Calculated properties

Crystal, Symmetry, Method, Result
BaFe2P2, I4/mmm, r²SCAN, "normalized volume derivative of the magnetic moment, (V/M)(dM/dV) 1.02; inverse volume compressibility 62.9 GPa"
Na3IrCl6, P21/c, r²SCAN, cohesive energy per atom with spin-orbit coupling (SOC) 3.25 eV atom⁻¹